Calculated properties

formula	symmetry	system	method	remark	result
NaAg3Cl3Br	P4/mmm, #123	-	r2SCAN	-	mean electronic dielectric constant ε_∞ 4.119; direction-averaged n(0) 2.030
BeCd2ZnSe4	R3m, #160	-	r2SCAN+D3(BJ)	-	mean electronic dielectric constant ε_∞ 6.300; direction-averaged n(0) 2.510
Cs2SrPb2Se4	C2/m	-1% biaxial strain in the (001) plane	PBEsol	doubtful	mean electronic dielectric constant ε_∞ 6.372; direction-averaged n(0) 2.524
LiNbO3-type ZnGeO3	-	-	PBEsol	-	mean electronic dielectric constant ε_∞ 4.849; direction-averaged n(0) 2.202; birefringence Δn (n_e − n_o) -0.021
Pb4S3Se	C2/m	-	r2SCAN	doubtful	mean electronic dielectric constant ε_∞ 14.70; direction-averaged n(0) 3.834
SnSi5C6	Pmm2	-	EV93	doubtful	mean electronic dielectric constant ε_∞ 7.318; direction-averaged n(0) 2.705
Cu4Zn2Si2Se5S3	P1, #1	-	PBEsol	doubtful	mean electronic dielectric constant ε_∞ 8.774; direction-averaged n(0) 2.962
Li2YSbTe2Se2	P2/m	-	r2SCAN	-	mean electronic dielectric constant ε_∞ 9.495; direction-averaged n(0) 3.081